formula; case; theory; remark; distance from Sb to its nearest neighbor [Å]
single Sb impurity in phosphosilicate glass at 1 P : 8 Si; charge +3, mean over cells' lowest sites; r2SCAN meta-GGA; "this method missed its lab check; the glass is a bond-switching model"; 1.94